First-principles data

We ran transition-state theory on optB88-vdW//r²SCAN+rVV10 on the reaction O-H* + Hf(MeCp)2Me2 → O-Hf(MeCp)2Me* + CH4 (Hf(MeCp)2Me2 = dimethylbis(methylcyclopentadienyl)hafnium) on a-SiO2 with an OH site density of 4.1 sites/nm² (10 Pa gas pressure, 1.45 nm² cell) (remark: r2SCAN+rVV10 missed its lab check on sticking probabilities; one patch of a glass that a learned potential made; the slab has a lower form) and found that its Arrhenius activation energy of the reaction from the adsorbed state at 250 °C is 0.45 eV, its log10[k(250 °C)/s⁻¹] for the adsorbed precursor state reacting is 6.8, its log10 of the rate constant of the reverse reaction in s⁻¹ at 250 °C is -10.7 and its log10 of the reactive uptake coefficient at 250 °C is -0.1.
We ran PBE0-D3(BJ)//ωB97X-D3(BJ) on cleavage of the InH(OH2)–H bond in gas-phase InH2(OH2) (remark: not checked against measurements) and found that its energy required to break the bond at T = 0 K is 1.48 eV.
When BaTiO3 (P4mm) (tetragonal perovskite structure, in shear on (001) along [010], other stresses relaxed) is calculated with r2SCAN (remark: in r2SCAN the structure is unstable, or nearly so, even before it's strained), the elastic strain energy per atom at a shear strain of 12.2% is 52.9 meV/atom, the elastic strain energy per atom at a shear strain of 13.1% is 60.2 meV/atom, the elastic strain energy per atom at a shear strain of 14% is 67.6 meV/atom, the elastic strain energy per atom at a shear strain of 15.8% is 82.8 meV/atom and the elastic strain energy per atom at a shear strain of 17.5% is 97.5 meV/atom.
When H(i) in zincblende aluminum arsenide (charge -1, atom: As with 4 Al at 2.41 to 2.44 Å, 2.8 Å from the defect) is calculated with r2SCAN, the ground-state partial charge on arsenic from Bader analysis is -1.99 e and the shift in the QTAIM atomic charge of As from its value in the defect-free crystal is 0.00 e.
We ran r²SCAN on r²SCAN+rVV10 geometries on a surface Si atom (bonded to H and 3 Si; 1.0 Å below the adsorbate-free surface's top heavy atom) beside reacted H2O2 (split into 2 × OH (on Si)) on Si(111), with one H on each top Si atom (coverage 0.87 per nm²) (remark: other products may be lower) and found that its Bader effective charge of silicon in the ground state is 0.40 e and its Bader charge of Si with the core hole (hole charge included) is -0.89 e.
We ran one-shot HSE06 on r²SCAN+rVV10 orbitals and geometries on a free-standing (101) film of 12 cation layers cut from monoclinic (P21/c) ZrO2 (bare) (remark: not checked against measurements) and found that its surface energy (mean of both faces) is 1.57 J m⁻² and its total energy relative to the bulk m-phase (P21/c) is 340.1 meV per cation.
When the reaction O(surface) + F2(g) → 2 F(surface) + 1/2 O2(g) on rearranged, initially bare monoclinic HfO2(001) surface in which 5.7 O atoms per nm² have each been replaced by 2 F (lateral cell area of 1.05 nm²) is calculated with RPBE//r²SCAN+rVV10 (remark: not checked against measurements), the mean reaction energy between zero coverage and this coverage is -4.81 eV.
When the reaction MoCl5 → MoCl4* + Cl* at a full inhibitor layer of (dimethylamino)dimethyl(octyl)silane (bound by SiMe2(nOct)(NMe2) + H* → SiC10H23* + C2H7N; 2.7 per nm²), less one molecule per cell, on amorphous Al2O3 with 7.2 OH per nm² (1.11 nm² cell, gas at 10 Pa) is calculated with transition-state theory on r²SCAN+rVV10 (remark: not checked against measurements; energies may be too low, as the slab itself rearranged; from a constrained structure, not a true saddle; in the adsorbed product the ligand only bridges to the surface; one patch of a glass that a learned potential made; the product can fall back, so it assumes a further step that takes 1 s; the slab has a lower form; the top may be a constrained point on the way into the layer; with estimated vibrations), the log10(r_net / s⁻¹) per site at 250 °C, competing reactions neglected is -5.5, the log10(r_net / s⁻¹) per site at 400 °C, competing reactions neglected is -7.4 and the log10(r_net / s⁻¹) per site at 550 °C, competing reactions neglected is -8.5.
When CCHO* → CCO* + H* on Mo(321) is calculated with r²SCAN+rVV10//rev-vdW-DF2 (remark: the same calculation in rev-vdW-DF2 missed its lab check), the activation energy (E_a) relative to the adsorbed reactant state is 0.86 eV.
We ran RPBE//rev-vdW-DF2 on the reaction NH3* → NH2* + H* on Ru(0001) precovered with 7.9 O per nm² (1.02 nm² cell) and found that its activation energy (E_a) relative to the adsorbed reactant state is 1.85 eV, its reverse activation energy relative to the separately adsorbed products is 0.97 eV, its energy of the activated complex relative to the reactant in the gas phase is 1.02 eV and its difference in gas-referenced transition-state energy between the covered and clean surfaces (covered − clean) is 0.30 eV.
When the gas-phase reaction Fe(acac)3 → Fe(acac)2 + acac (acac: acetylacetonato) is calculated with r²SCAN-D4//PBE0-D3(BJ) (remark: not checked against measurements; a ground state's spin is unsure), the reaction enthalpy for bond cleavage at 298 K is 233.1 kJ mol⁻¹.
We ran r²SCAN-D4//PBE0-D3(BJ) on the gas-phase reaction Ga(NEt2)3 → Ga(NHEt)(NEt2)2 + C2H4 (remark: not checked against measurements) and found that its enthalpy of reaction at 298 K is 80.0 kJ mol⁻¹.